First-principles data

Calculations on the Sn_Hf–Zr_Hf center in monoclinic hafnium dioxide (charge -1, spin 1/2, about C1 symmetry, nucleus: O with 3 Hf at 2.11 to 2.20 Å and 1 Sn at 2.36 Å, 2.36 Å from the atom with the most spin) with HSE06 hybrid DFT (remark: this charge is never the stable one) yield a p-projected spin magnetization within the atom's PAW sphere of 0.035 electrons.
Calculations on gaseous ZnC5H13NO, the monomer of Zn4(C4H10NO)4(Me)4 (C4H10NO has SMILES CCN([O-])CC) (from the P21/c crystal, 4 f.u. per primitive cell) with rev-vdW-DF2 yield a molecular dipole moment of 1.27 D.
Calculations on the Cu_Zn–S_O center in zinc(II) oxide (charge 0, spin 1/2, about Cs symmetry, nucleus: O with 4 Zn at 1.97 to 1.98 Å, 5.4 Å from the atom with the most spin) with HSE06 hybrid DFT yield an isotropic hyperfine parameter a for ¹⁷O of -4.04 MHz, an A_dip(¹⁷O) (A∥ = A_iso + 2A_dip) of -1.16 MHz, an atomic spin population (Voronoi partitioning) of 0.007 electrons, an atomic s spin population ρs (PAW sphere) of 0.001 electrons and a p-projected spin magnetization within the atom's PAW sphere of 0.005 electrons.
Calculations on the Cr_Ti defect in anatase titania (charge 0, spin 1, about C2v symmetry, nucleus: O with 1 Cr at 1.77 Å and 2 Ti at 2.04 Å, 1.77 Å from the atom with the most spin) with DD-PBE0 on HSE06 geometries yield an isotropic hyperfine parameter a for ¹⁷O of 5.01 MHz, an A_dip(¹⁷O) (A∥ = A_iso + 2A_dip) of 6.94 MHz, an e²qQ/h for ¹⁷O of 1.33 MHz and an atomic spin population (Voronoi partitioning) of -0.084 electrons.
With harmonic transition-state theory on r2SCAN+rVV10//rev-vdW-DF2, we obtain for the reaction Mo(PhEt)2* → Mo(cyclo[C(CHCH3)CHCHCHCHCH])(PhEt)* + H* on Mo(110) (PhEt: ethylbenzene) (remark: the same calculation in rev-vdW-DF2 missed its lab check on barriers; an adsorbate's ring lies on the surface, and has nearly left its metal) a log₁₀(k_−1/s⁻¹), reverse step, per site with θ = 1 for each reacting adsorbate, T = 300 °C of -24.1.
With optB88-vdW//rev-vdW-DF2, we obtain for the reaction Ni(iPr-dad)2(g) + 3/4 [AlH(CH3)2]2(g) → NiAl(s) + 1/2 Al(CH3)3(g) + 4 CH3CH(CH3)NCH2(g) + 1/2 CH3CCH(g) (iPr-dad: 1,4-diisopropyl-1,4-diazabutadiene) (remark: this method missed its lab check, putting depositions too far uphill) a ΔE_elec of reaction of 1.81 eV, a Gibbs free energy of reaction at 200 °C and 1 bar partial pressure of each gas of -1.11 eV, a Gibbs free energy of reaction at 300 °C and 1 bar partial pressure of each gas of -1.69 eV and a Gibbs free energy of reaction at 400 °C and 1 bar partial pressure of each gas of -2.26 eV.
Calculations on the P_S defect in galena (lead sulphide) (space group Fm-3m) with DD-RSH-CAM (remark: this method missed its lab check) yield a max. stable charge state q of 0.00 e and a minimum stable charge q_min of -1 e.
Calculations on Ti-doped polar orthorhombic Hf0.5Zr0.5O2 (Pca2₁) with Ti on 12.5% of cation sites ((001) layer, -2% biaxial strain, one quasi-random Hf14Zr14Ti4O64 structure, lowest polarization-inversion path found with no constraint on the path, 32 formula units) with r2SCAN meta-GGA (remark: not checked against measurements; the path passes a structure below both polar states) yield a polarization reversal barrier of 23.4 meV per formula unit.
With r2SCAN on r2SCAN+rVV10 geometries, we obtain for a Mo atom (in F4Mo; bonded to 4 F, and to 2 O of the surface) of the adsorbed product of the step O-H* + O-MoF5* → (O)2MoF4* + HF (earlier: MoF6 binds at O-H and loses F as HF) on a-InGaZnO4 functionalized with OH at 6.9 groups/nm² (surface concentration Γ = 0.86 nm⁻²) (remark: one small patch, and a learned potential made the glass; the surface is metastable, as it has a lower form; the product may have lower forms; less sure, as electrons probably drifted into a level that the hole pulls down) a Q_Bader of Mo (final state, incl. core-hole charge) of 2.63 e and an adsorbate Bader electron gain in the core-hole state (overstates charge transfer) of 0.93.
Calculations on an Ag monomer on bare ZrN(100) with r2SCAN+rVV10 (remark: the program warned about an electronic state) yield a d_min(adatom–Zr) at the lowest-energy adsorption site of 3.01 Å, an adatom z coordinate at its ground-state site, with the clean surface's topmost atom at z = 0 of 2.51 Å, a Bader charge at the most stable site of -0.58 e and an adatom spin moment magnitude (Hirshfeld) at the preferred adsorption site of 0.00 μB.
With RPBE//rev-vdW-DF2, we obtain for Ta(CH3O)4N* dissociation into Ta(CH3O)4* and N* on the N-terminated ε-TaN(10-11) surface (remark: this method puts whole depositions too far uphill) a ΔE of reaction with adsorbates at infinite separation of -0.05 eV.
Calculations on a Ga atom (with a share of the trapped electrons; neighbours O at 1.87, 1.92 and 1.98 Å; nearest metal Ga at 2.45 Å; 1.82 Å from the defect) at an O vacancy holding one H (charge -1; as H on metal; the missing O was bonded to 3 Ga; nearest metals Ga at 1.7 Å, Ga at 1.8 Å, Ga at 2.2 Å, Zn at 2.9 Å and Ga at 3.1 Å) in Ga-Zn-O in the amorphous phase (Ga:Zn at. ratio 2:1) with LAK on r2SCAN geometries (remark: such values missed their lab check; a learned potential made the glass; metals trap two of the electrons) yield a ⁷¹Ga quadrupole coupling constant (C_Q) of 25.4 MHz and an EFG tensor asymmetry of 0.80.
With optB88-vdW on rev-vdW-DF2 geometries, we obtain for an ordered monolayer of the carboxylic acid C9H18O2 (R-COOH → RCOO* + H*, R = octyl, H* on a surface anion) on bare hexagonal La2O3(0001) (4.99 molecules per nm², 2 per cell) (remark: this kind of calculation missed its lab check; such changes were mostly too negative; includes a rearrangement of the surface) a WF shift vs. uncoated substrate (flat-band vacuum-level step) of -0.51 eV.
With RPBE on rescaled r2SCAN geometries, we obtain for zirconium trialuminide (space group I4/mmm) (D0_23 structure) (remark: not checked against measurements) a ballistic conductance per cross-sectional area of the bulk crystal for [1-10] transport at 300 K of 0.422 ×10¹⁵ S/m².
Calculations on an O atom (bonded to 4 In; 3.67 Å from the defect) at interstitial H (charge -1; as a hydroxyl; nearest metals In at 2.4 Å, In at 2.7 Å, In at 2.8 Å, In at 2.8 Å and Zn at 3.2 Å) in amorphous In-Zn oxide (In:Zn = 5:1) with HSE06 on r2SCAN geometries (remark: such values missed their lab check; a learned potential made the glass; it may ionize in a larger cell; metals trap two of the electrons, and in HSE06 such forms are almost never as stable as charge +1; includes a lasting rearrangement of the glass) yield an oxygen-17 quadrupolar coupling C_Q of 4.22 MHz.
Calculations on (010)-oriented NiSi (Pnma axes, b shortest) with 10.6 sulfur atoms per square nanometer adsorbed on its previously bare surface (1.13 nm² slab cell) with r2SCAN+rVV10 (remark: a rebuilt layer, which a real surface needn't reach; the starting surface has a lower form) yield a mean Bader charge of added S bonded to 2 Si of -1.29 e and a d(S-Si), mean for added S bonded to 2 Si of 2.170 Å.